Simulation summary

r2SCAN run on CuAlOTe (space group P4/nmm) finished: computed energy band gap = 0.00 eV
r2SCAN run on Ti5O2 (space group C2/c) finished: density = 4.98 g/cc, energy relative to the most stable decomposition products = 15 meV per atom, cohesive energy (E_coh) = 5.87 eV/atom, DOS at EF = 0.39 per eV per atom
r²SCAN+rVV10 run on KPb2(CO3)2F (space group P6_3/mmc) finished: hole polaron level above the VBM = 2.09 eV, hole self-trapping energy = 0.84 eV
r2SCAN run on SrAu2Al5 (space group Immm), (103) face finished: E_vac − EF = 4.02 eV
r2SCAN run on Ca4Zr3V8WO32 (space group Cm) finished: magnetic moment = 0.00 μ_B/atom
r²SCAN+rVV10 run on Ag3GeTe4 (space group I-42m), (001) face finished: E_vac − EF = 5.39 eV
r2SCAN run on Ti2WGa (space group P4/mmm), (110) face finished: E_vac − EF = 4.70 eV
r2SCAN run on Ti2Nb2C3 (space group C2/m), (31-1) face finished: surface energy = 2.02 J m-2
r²SCAN+U run on nickel stannate (space group R-3) finished: mass of O2 liberated in step 1 per unit mass of starting material = 7.1 %
r²SCAN+rVV10 run on Sc2MgO (space group R-3m), (0001) face finished: surface energy = 1.37 J m-2
RPBE run on TaAs (space group I41md), (001) surface finished: ΔE_ads of undissociated CO2 at the RPBE level = -2.12 eV
r2SCAN run on Co13Pt3 (space group P-6m2), interstitial He finished: He–host binding energy for a single guest atom = -3.79 eV, change in cell volume induced by one extra helium atom = 8.2 Å³, M_tot(host cell + one He atom) − M_tot(host cell) = 0.24 Bohr magnetons
r2SCAN run on BaIn2 (space group Imma) finished: density = 6.23 g/cc, cohesive energy (E_coh) = 2.93 eV/atom, DOS at EF = 0.19 per eV per atom
r2SCAN run on ω-zirconium (space group P6/mmm) finished: meta-GGA (r2SCAN) adsorption energy for *F = -2.936 eV
r2SCAN run on Sr7Al12HfO24Se2 (space group Cm) finished: magnetic moment = 0.00 μ_B/atom
r²SCAN+rVV10 run on PbTi3O7 (space group P2_1/m) finished: bulk modulus = 155 GPa
the study of a defect in HSE06 (with r²SCAN+rVV10's lattice and size correction) run on Ag2HgSiSe3S (space group Cm), H_i center finished: HSE06 ΔE_form(H_i, q = +1) at the top of the valence band with the chemical potential taken from H2 gas = 0.46 eV
r²SCAN+U run on beta-sodium manganese dioxide finished: formation energy of a surface O vacancy = 4.22 eV
r2SCAN run on FeNiSi (space group Pnma), (210) surface finished: surface energy = 1.90 J m-2
r2SCAN run on La4Mg3O9 (space group Cc), (100) face (remark: may be polar) finished: surface energy = 0.97 J m-2
r²SCAN+rVV10 run on SrAuAs (space group P63/mmc) finished: formation energy per atom = -1.05 eV/atom
r2SCAN run on LaTiN2 (space group Pmmn), (001) face (remark: on (001), O next to La, H to La and N) finished: r2SCAN H2O* dissociation barrier = 0.02 eV, ETS for H2O dissociation in r2SCAN = -0.986 eV
r2SCAN run on Ba5ScO6 (space group C2/m), (130) face (remark: perhaps lowered by a distortion) finished: surface energy = 0.38 J m-2
r2SCAN run on FeCo8 (space group I4/mmm), (301) face finished: meta-GGA (r2SCAN) adsorption energy for *H = -0.70 eV, meta-GGA (r2SCAN) adsorption energy for *N = -0.37 eV, r2SCAN adsorption energy of H relative to that of N = -0.339 eV
r2SCAN run on Sc3TlN (space group Pm-3m) finished: shear modulus = 88 GPa, modulus of elasticity = 210 GPa
r²SCAN, against HSE06's band edges run on Ga3AlN4 (space group Cm), Ni_Al center finished: donor ionization energy = 3.25 eV, acceptor level position above Ev = 2.26 eV, min(ET − EV, EC − ET) for the deepest defect level = 1.46 eV
r²SCAN+rVV10 run on Sr3Cu4Zn4 (space group Immm) finished: density = 5.88 g/cc, energy relative to the most stable decomposition products = 78 meV per atom, cohesive energy (E_coh) = 2.73 eV/atom, DOS at EF = 0.45 per eV per atom
r2SCAN run on MnCo3Ge2 (space group P-3m1) finished: computed energy band gap = 0.00 eV
r2SCAN run on MoPt3Si4 (space group Pnma), (001) face finished: E_vac − EF = 4.76 eV
r²SCAN+rVV10 run on Sc4SbTe4 (space group C2/m) finished: bulk modulus = 51 GPa
r²SCANh run on Sr16Ni15IrO48 (space group Cm) (remark: the magnetic order is undecided) finished: magnetic moment = 0.01 μ_B/atom
r2SCAN run on Ta4Ir (space group I4/m), (100) face finished: surface energy = 2.91 J m-2